ε-ZrH2, at 16 GPa by r²SCAN → bulk resistivity × MFP, basal plane 19.18 10⁻¹⁶ Ω m², ρλ figure of merit for c-axis transport 18.31 10⁻¹⁶ Ω m²
omega-Ti, at 4 GPa by PBEsol → bulk resistivity × MFP, basal plane 12.32 10⁻¹⁶ Ω m², ρλ figure of merit for c-axis transport 13.50 10⁻¹⁶ Ω m²
β-CoAl, -0.8% biaxial strain in the (001) plane by r²SCAN → bulk resistivity × MFP, basal plane 20.61 10⁻¹⁶ Ω m², ρλ figure of merit for c-axis transport 17.52 10⁻¹⁶ Ω m², strain energy Es 1.773 meV per atom, average of the two in-plane principal stresses (tension taken as positive) -3.013 GPa
rock-salt TiN in Fm-3m, -1% uniaxial strain along [111] by PBEsol → bulk resistivity × MFP, basal plane 5.934 10⁻¹⁶ Ω m², ρλ figure of merit for c-axis transport 5.819 10⁻¹⁶ Ω m², strain energy Es 1.233 meV per atom, stress along the uniaxial loading direction (positive for tension) -4.361 GPa
InAuPdSb in P3m1, #156, on the lattice of InAuCuSb by PBEsol → bulk resistivity × MFP, basal plane 10.00 10⁻¹⁶ Ω m², ρλ figure of merit for c-axis transport 17.93 10⁻¹⁶ Ω m²
Pt3Cu in P-6m2, #187, on the lattice of Ru3Cu by PBEsol → bulk resistivity × MFP, basal plane 4.540 10⁻¹⁶ Ω m², ρλ figure of merit for c-axis transport 7.868 10⁻¹⁶ Ω m²
rock-salt TaC in Fm-3m, +1.6% biaxial strain in the (001) plane by PBEsol → bulk resistivity × MFP, basal plane 7.058 10⁻¹⁶ Ω m², ρλ figure of merit for c-axis transport 6.983 10⁻¹⁶ Ω m², strain energy Es 14.04 meV per atom, average of the two in-plane principal stresses (tension taken as positive) 12.45 GPa
Mo in Im-3m, #229, +3% uniaxial strain along [111], other dimensions held by r²SCAN → bulk resistivity × MFP, basal plane 6.565 10⁻¹⁶ Ω m², ρλ figure of merit for c-axis transport 6.483 10⁻¹⁶ Ω m², strain energy Es 16.96 meV per atom, stress along the uniaxial loading direction (positive for tension) 10.71 GPa